{"compound": "gas-phase dissociation CuCl(C2Me2)⁺ → Cu(C2Me2)⁺ + Cl", "system": "C2Me2: 2-butyne", "method": "ωB97M-V//ωB97X-D3(BJ)", "remark": "not checked against measurements; the double hybrid and the other functionals disagree", "0 K dissociation energy [eV]": 1.78}
{"compound": "amorphous Al2O3 with 7.2 OH per nm²", "system": "reaction [C4H12NSi]* + Mo(cht)(CO)3 → [C4H12NSi]Mo(cht)(CO)2* + CO (Mo(cht)(CO)3 = tricarbonyl(cycloheptatriene)molybdenum) at a full inhibitor layer of bis(dimethylamino)dimethylsilane (bound by SiMe2(NMe2)2 + H* → SiC4H12N* + C2H7N; 1.8 per nm²), less one molecule per cell,, 1.11 nm² cell, gas at 10 Pa", "method": "transition-state theory on r2SCAN+rVV10", "remark": "not checked against measurements; from a constrained structure, not a true saddle; one patch of a glass that a learned potential made; the constraint may raise the top; the slab has a lower form; with estimated vibrations", "log10 of the first-order pre-exponential factor for reaction of the adsorbed species in s⁻¹ at 250 °C": 13.1, "log10(k/s⁻¹) from the adsorbed state at 250 °C": -4.9}
{"compound": "gaseous Ta(NEt)Et3", "method": "PBE0-D3(BJ)", "Ta-N bond length (central atom to ligand) [Å]": 1.755, "Ta-C bond length (central atom to ligand) [Å]": 2.150, "intrinsic atomic orbital charge on the central Ta [e]": 1.38, "atoms-in-molecules (AIM) charge of the central Ta atom [e]": 2.33}
{"compound": "clean Co(0001)", "system": "MoCl5 adsorbed on a full inhibitor layer of acetic acid (bound by AcOH → C2H3O2* + ½ H2; 6.8 per nm²), lateral cell area: 1.47 nm²", "method": "transition-state theory on optB88-vdW//r2SCAN+rVV10", "remark": "not checked against measurements; each molecule is taken to wait as the bound ion; the adsorbed precursor is ionized, so this holds only at about one per cell; with estimated vibrations", "Arrhenius activation energy of molecular desorption at 400 °C [eV]": 1.37, "base-10 logarithm of the rate constant for desorption of the intact molecule in s⁻¹ at 250 °C": 3.6, "base-10 logarithm of the rate constant for desorption of the intact molecule in s⁻¹ at 400 °C": 6.6, "base-10 logarithm of the rate constant for desorption of the intact molecule in s⁻¹ at 550 °C": 8.4}
{"compound": "a-SiO2 with 4.1 surface OH sites per nm²", "system": "band of the O-H stretch of hydrogen-bonded OH bonded to Mo and Si (one mode per cell) at the reacting site before the step O-H* + O-MoCl4* → (O)2MoCl3* + HCl (earlier: MoCl5 binds at O-H and loses Cl as HCl), lateral cell size 1.5 nm²", "method": "DFT-PBEsol", "remark": "not checked against measurements; one small patch, and a learned potential made the glass", "IR intensity per cell from the dynamic dipole normal to the surface [km/mol]": 5.0}
{"compound": "aqueous conversion of [Ga(H2NSO3)(H2O)5]²⁺ (octahedral, singlet, ligand bound by 1 sulfuryl O) to [Ga(H2NSO3)(H2O)5]²⁺ (octahedral, singlet, ligand bound by 1 amide N)", "system": "ligand, in any protonation state: sulfamate", "method": "ωB97M-V/SMD//B3LYP-D4 with 12 explicit outer waters and a learned potential's vibrations", "remark": "not checked against measurements; unsure by about 10 kJ/mol", "standard Gibbs free energy change at 25 °C [kJ/mol]": 2.0}
{"compound": "amorphous InGaZnO4 (cooled at 3 K/ps)", "system": "H on metal at an O vacancy holding one H (charge -1; with two electrons trapped on metals)", "method": "LAK on r2SCAN geometries", "remark": "such values missed their lab check, which had only other elements; a learned potential made the glass; some sites may ionize in a larger cell; some sites include a lasting rearrangement of the glass; most sites are probably less stable than at charge +1", "mean magnitude of the ²H quadrupolar coupling constant C_Q over 19 sites [MHz]": 0.063, "minimum magnitude of the ²H quadrupolar coupling constant C_Q over 19 sites [MHz]": 0.040, "max abs(C_Q) for ²H over 19 sites [MHz]": 0.094, "²H C_Q magnitude std. dev. (1σ, 19 sites) [MHz]": 0.017, "size of the quadrupole coupling C_Q of ²H (mean over the 3 sites where it's bonded to 1 Ga) [MHz]": 0.089, "size of the quadrupole coupling C_Q of ²H (mean over the 4 sites where it's bonded to 1 Ga and 1 Zn) [MHz]": 0.072}
{"compound": "Ru/o-Hf0.5Zr0.5O2/Ru stack in short circuit ((111)-oriented Pca2_1 film, (0001)-oriented metal)", "system": "film thickness 6 cation planes, ordered cation arrangement, misfit strain taken up by hcp Ru, sharp interfaces, no domain walls, P measured from cubic fluorite, O-rich upper interface (+1/2 per outermost cation), P toward the upper interface", "method": "PBEsol with a finer k-mesh on r2SCAN+rVV10 geometries", "remark": "not checked against measurements; includes any change in the interface's reconstruction", "excess-oxygen formation energy at the initially stoichiometric interface (uncorrected, chemical potential set by O2 at 0 K) [eV per O added]": -3.01}
{"compound": "amorphous In-Ga-Zn oxide (In:Ga:Zn = 3:2:1)", "system": "O atom (bonded to 3 In and 1 Zn; 2.99 Å from the defect) at an O vacancy (charge 0; the missing O was bonded to 2 In and 1 Ga; nearest metals In at 1.7 Å, In at 1.8 Å, Ga at 2.4 Å, In at 3.0 Å and Ga at 3.4 Å)", "method": "LAK on r2SCAN geometries", "remark": "such values missed their lab check; a learned potential made the glass", "C_Q (e²qQ/h) of ¹⁷O [MHz]": 2.27}
{"compound": "polar orthorhombic (Pca21) ZrO2", "system": "stress-free", "method": "HSE06 on r2SCAN+rVV10 geometries", "calculated band gap [eV]": 5.52}
{"compound": "amorphous In-Ga-Zn oxide (In:Ga:Zn = 1:3:2)", "system": "Zn atom (neighbours O at 1.93, 2.03, 2.03 and 2.05 Å; nearest metal Ga at 2.73 Å; 4.69 Å from the defect) at an O vacancy (charge +1; the missing O was bonded to 1 In, 1 Ga and 2 Zn; nearest metals Ga at 1.6 Å, Zn at 1.8 Å, In at 2.6 Å, Zn at 2.8 Å and Ga at 3.4 Å)", "method": "LAK on r2SCAN geometries", "remark": "not checked against measurements; a learned potential made the glass; the isotropic part lacks core polarization; this form is never the stable one in HSE06", "⁶⁷Zn isotropic hf coupling [MHz]": 10.6, "smallest-magnitude ⁶⁷Zn A-tensor principal component [MHz]": 9.5, "intermediate-magnitude principal component of the zinc-67 hyperfine interaction [MHz]": 10.0, "largest-magnitude principal value of the ⁶⁷Zn hyperfine tensor [MHz]": 12.4}
{"compound": "gas-phase dissociation Me2S2 → CH3SS + CH3", "system": "parent molecule: dimethyl disulfide", "method": "PBE0-D3(BJ)//ωB97X-D3(BJ)", "remark": "not checked against measurements", "BDE at 0 K [eV]": 2.40}